Simulation summary

Task: estimate the transition-state theory on HSE06-D3(BJ)//r2SCAN+rVV10 result for the reaction N-H* + HfCl4 → N-HfCl3* + HCl at a full inhibitor layer of HCOOH (bound by HCOOH + NH2* → CHO2* + NH3; 4.3 per nm²) on amorphous Si3N4, surface groups: 4.3 NH2/nm² + 4.3 NH/nm² (1.16 nm² cell, gas at 10 Pa) (remark: not checked against measurements; its edge-sharing tetrahedra may be unusually reactive; one patch of a glass that a learned potential made; the slab has a lower form; with estimated vibrations).
Answer: common logarithm of the net per-site reaction rate in s⁻¹ at 150 °C, competition from other reactions ignored -7.6, common logarithm of the net per-site reaction rate in s⁻¹ at 250 °C, competition from other reactions ignored -3.6 and common logarithm of the net per-site reaction rate in s⁻¹ at 350 °C, competition from other reactions ignored -1.0

Q: What does transition-state theory on ωB97M-V//r2SCAN+rVV10 give for the reaction O-H* + SiMe3(OMe) → O-SiMe3* + MeOH (SiMe3(OMe) = methoxytrimethylsilane) on amorphous SiO2 with 4.1 OH per nm² (1.45 nm² cell, gas at 10 Pa) (remark: r2SCAN+rVV10 missed its lab check on sticking probabilities; one patch of a glass that a learned potential made; the slab has a lower form)?
A: The common logarithm of the net per-site reaction rate in s⁻¹ at 150 °C, competition from other reactions ignored is -8.4, the common logarithm of the net per-site reaction rate in s⁻¹ at 250 °C, competition from other reactions ignored is -7.3, the common logarithm of the net per-site reaction rate in s⁻¹ at 350 °C, competition from other reactions ignored is -6.5 and the common logarithm of the net per-site reaction rate in s⁻¹ at 450 °C, competition from other reactions ignored is -5.9.

Task: estimate the transition-state theory on r2SCAN+rVV10 result for the reaction Hf(NMe2)4 → C8H23HfN4* + H* (by C-H scission; Hf(NMe2)4 = tetrakis(dimethylamido)hafnium) at a full inhibitor layer of CF3COOH (bound by CF3COOH → C2OF3* + O* + ½ H2; 3.4 per nm²), less one molecule per cell, on bare W(110) surface (1.48 nm² cell, gas at 10 Pa) (remark: not checked against measurements; a product has no bond to the surface, and might desorb; assumes that the H is carried off; the adsorbed precursor is ionized, so this holds only at about one per cell; with estimated vibrations).
Answer: common logarithm of the net per-site reaction rate in s⁻¹ at 150 °C, competition from other reactions ignored 4.1, common logarithm of the net per-site reaction rate in s⁻¹ at 250 °C, competition from other reactions ignored 4.1 and common logarithm of the net per-site reaction rate in s⁻¹ at 350 °C, competition from other reactions ignored 4.0

Q: What does transition-state theory on r2SCAN+rVV10 give for the reaction MoCl5 → MoCl4* + Cl* at a full inhibitor layer of isopropanol (bound by iPrOH → C3H7O* + ½ H2; 3.9 per nm²) on bare Mo(110) (1.54 nm² cell, gas at 10 Pa) (remark: not checked against measurements; other bonds change too; the inhibitors move aside, over an unknown barrier; the product can fall back, so it assumes a further step that takes 1 s; with estimated vibrations)?
A: The common logarithm of the net per-site reaction rate in s⁻¹ at 250 °C, competition from other reactions ignored is 2.3, the common logarithm of the net per-site reaction rate in s⁻¹ at 400 °C, competition from other reactions ignored is 1.8 and the common logarithm of the net per-site reaction rate in s⁻¹ at 550 °C, competition from other reactions ignored is 1.4.

Q: What does transition-state theory on optB88-vdW//r2SCAN+rVV10 give for the reaction RuO4 → RuO3* + O* on Cu2O(100) with 5.6 bridging OH per nm² (a model of copper's native oxide) (1.43 nm² cell, gas at 10 Pa) (remark: r2SCAN+rVV10 missed its lab check on sticking probabilities; a lower path may exist; a spin crossing wasn't calculated; a structure isn't fully relaxed; an electron probably moves on adsorption; its electronic state is in doubt; the product can fall back, so it assumes a further step that takes 1 s; with estimated vibrations)?
A: The common logarithm of the net per-site reaction rate in s⁻¹ at 150 °C, competition from other reactions ignored is -13.0, the common logarithm of the net per-site reaction rate in s⁻¹ at 250 °C, competition from other reactions ignored is -10.7, the common logarithm of the net per-site reaction rate in s⁻¹ at 350 °C, competition from other reactions ignored is -9.2 and the common logarithm of the net per-site reaction rate in s⁻¹ at 450 °C, competition from other reactions ignored is -8.8.

Task: estimate the transition-state theory on optB88-vdW//r2SCAN+rVV10 result for the reaction Hf(NMe2)4 → C8H23HfN4* + H* (by C-H scission; Hf(NMe2)4 = tetrakis(dimethylamido)hafnium) at a full inhibitor layer of trichloro(propyl)silane (bound by Si(nPr)Cl3 → SiC3H7Cl2* + Cl*; 2.0 per nm²) on bare Cu(111) surface (1.48 nm² cell, gas at 10 Pa) (remark: not checked against measurements; an unconfirmed saddle; assumes that the H is carried off; the inhibitors move aside, over an unknown barrier; with estimated vibrations).
Answer: common logarithm of the net per-site reaction rate in s⁻¹ at 150 °C, competition from other reactions ignored 1.8, common logarithm of the net per-site reaction rate in s⁻¹ at 250 °C, competition from other reactions ignored 0.4 and common logarithm of the net per-site reaction rate in s⁻¹ at 350 °C, competition from other reactions ignored -0.5

Q: What does transition-state theory on rev-vdW-DF2//r2SCAN+rVV10 give for the reaction [C4H9S]* + Hf(MeCp)2Me(OMe) → Me* + [C4H9S]Hf(MeCp)2(OMe) (Hf(MeCp)2Me(OMe) = methoxo(methyl)bis(methylcyclopentadienyl)hafnium) at a full inhibitor layer of butanethiol (bound by BuSH → C4H9S* + ½ H2; 5.7 per nm²) on bare Ru(0001) surface (1.57 nm² cell, gas at 10 Pa) (remark: not checked against measurements; an inhibitor lifts off the surface, over an unknown barrier; from a constrained structure, not a true saddle; the final products' energy is unknown; with estimated vibrations)?
A: The common logarithm of the net per-site reaction rate in s⁻¹ at 150 °C, competition from other reactions ignored is -82.1, the common logarithm of the net per-site reaction rate in s⁻¹ at 250 °C, competition from other reactions ignored is -67.2 and the common logarithm of the net per-site reaction rate in s⁻¹ at 350 °C, competition from other reactions ignored is -57.1.

Task: estimate the transition-state theory on optB88-vdW//r2SCAN+rVV10 result for the reaction O-H* + Ru(tmm)(CO)3 → O-Ru(CO)3(tmm·H)* (Ru(tmm)(CO)3 = tricarbonyl(trimethylenemethane)ruthenium) at a full inhibitor layer of aniline (bound by aniline + OH* → C6H6N* + H2O; 4.2 per nm²), less one molecule per cell, on non-crystalline HfO2 with 6.7 surface OH groups per square nanometer (1.19 nm² cell, gas at 10 Pa) (remark: not checked against measurements; one patch of a glass that a learned potential made; the product can fall back, so it assumes a further step that takes 1 s; with estimated vibrations).
Answer: common logarithm of the net per-site reaction rate in s⁻¹ at 150 °C, competition from other reactions ignored -29.9, common logarithm of the net per-site reaction rate in s⁻¹ at 250 °C, competition from other reactions ignored -25.3 and common logarithm of the net per-site reaction rate in s⁻¹ at 350 °C, competition from other reactions ignored -23.5

Task: estimate the transition-state theory on optB88-vdW//r2SCAN+rVV10 result for the reaction O-H* + Ru(EtCp)2 → O-Ru(EtCp)* + EtCpH (Ru(EtCp)2 = bis(ethylcyclopentadienyl)ruthenium) at a full inhibitor layer of acetic acid (bound by AcOH + OH* → C2H3O2* + H2O; 5.4 per nm²), less one molecule per cell, on amorphous Al2O3 with 7.2 OH per nm² (1.11 nm² cell, gas at 10 Pa) (remark: not checked against measurements; from a constrained structure, not a true saddle; one patch of a glass that a learned potential made; the reference layer relaxed to a lower form; the slab has a lower form; with estimated vibrations).
Answer: common logarithm of the net per-site reaction rate in s⁻¹ at 150 °C, competition from other reactions ignored -19.1, common logarithm of the net per-site reaction rate in s⁻¹ at 250 °C, competition from other reactions ignored -15.9 and common logarithm of the net per-site reaction rate in s⁻¹ at 350 °C, competition from other reactions ignored -13.7

Q: What does transition-state theory on optB88-vdW//r2SCAN+rVV10 give for the reaction MoOCl4 → MoOCl3* + Cl* on amorphous RuO2 film on Ru(0001) bearing 3.8 OH/nm² (model of the native oxide on Ru) (1.57 nm² cell, gas at 10 Pa) (remark: r2SCAN+rVV10 missed its lab check on sticking probabilities; a lower path may exist; a structure isn't fully relaxed; includes a rearrangement of the surface; its electronic state is in doubt; one patch of a glass that a learned potential made; the product can fall back, so it assumes a further step that takes 1 s; with estimated vibrations)?
A: The common logarithm of the net per-site reaction rate in s⁻¹ at 150 °C, competition from other reactions ignored is -3.4, the common logarithm of the net per-site reaction rate in s⁻¹ at 250 °C, competition from other reactions ignored is -2.8, the common logarithm of the net per-site reaction rate in s⁻¹ at 350 °C, competition from other reactions ignored is -2.4 and the common logarithm of the net per-site reaction rate in s⁻¹ at 450 °C, competition from other reactions ignored is -2.4.

Q: What does transition-state theory on HSE06-D3(BJ)//r2SCAN+rVV10 give for the reaction O-H* + MoCl5 → O-MoCl4* + HCl at a full inhibitor layer of butanethiol (bound by BuSH + OH* → C4H9S* + H2O; 3.0 per nm²) on hydroxylated m-ZrO2(-111) with 4.5 bridging OH/nm² (1.33 nm² cell, gas at 10 Pa) (remark: not checked against measurements; from a constrained structure, not a true saddle; with estimated vibrations)?
A: The common logarithm of the net per-site reaction rate in s⁻¹ at 250 °C, competition from other reactions ignored is -3.1, the common logarithm of the net per-site reaction rate in s⁻¹ at 400 °C, competition from other reactions ignored is 0.6 and the common logarithm of the net per-site reaction rate in s⁻¹ at 550 °C, competition from other reactions ignored is 2.9.

Q: What does transition-state theory on rev-vdW-DF2//r2SCAN+rVV10 give for the reaction [C4H9S]* + RuO4 → [C4H9S]ORuO3* at a full inhibitor layer of butanethiol (bound by BuSH → C4H9S* + ½ H2; 5.6 per nm²) on bare TiN(100) surface (1.78 nm² cell, gas at 10 Pa) (remark: not checked against measurements; from a constrained structure, not a true saddle; other bonds change too; the reference layer relaxed to a lower form; the top may be a constrained point on the way into the layer; with estimated vibrations)?
A: The common logarithm of the net per-site reaction rate in s⁻¹ at 150 °C, competition from other reactions ignored is -10.6, the common logarithm of the net per-site reaction rate in s⁻¹ at 250 °C, competition from other reactions ignored is -8.5 and the common logarithm of the net per-site reaction rate in s⁻¹ at 350 °C, competition from other reactions ignored is -7.0.

Q: What does transition-state theory on optB88-vdW//r2SCAN+rVV10 give for the reaction [C6H5N]H* + Ti(NMe2)4 → [C6H5N]Ti(NMe2)3* + HNMe2 (Ti(NMe2)4 = tetrakis(dimethylamido)titanium) at a full inhibitor layer of aniline (bound by aniline + OH* → C6H6N* + H2O; 2.7 per nm²) on amorphous TiO2 with 4.1 OH per nm² (1.46 nm² cell, gas at 10 Pa) (remark: not checked against measurements; one patch of a glass that a learned potential made; with estimated vibrations)?
A: The common logarithm of the net per-site reaction rate in s⁻¹ at 150 °C, competition from other reactions ignored is -5.9, the common logarithm of the net per-site reaction rate in s⁻¹ at 250 °C, competition from other reactions ignored is -4.2 and the common logarithm of the net per-site reaction rate in s⁻¹ at 350 °C, competition from other reactions ignored is -4.6.